Q: What does MACE-MPA-0 (machine-learned potential) give for the Te_i^0 defect in ordered GeS0.5Te0.5 [Cm] (36 atoms per supercell, pure elements as reference)?
A: The formation energy is 1.17 eV.

Q: What does PBE give for the v_Ga^0 defect (site 3 of 4) in ordered GaAs0.75Sb0.25 [R3m] (32 atoms per supercell, pure elements as reference)?
A: The formation energy is 2.65 eV.

Task: estimate the LDA result for a neutral As-on-Ga antisite in GaAl2As3 [P3m1] (24-atom cell, from the pure elements).
Answer: formation energy 2.04 eV

Q: What does PBE+D3 give for a neutral Pb vacancy (site 2 of 2) in Ca3La3Pb2 [R-3m] (32-atom cell, from the pure elements) (remark: doubtful: it includes the strain energy of another functional's geometry)?
A: The formation energy is 3.47 eV.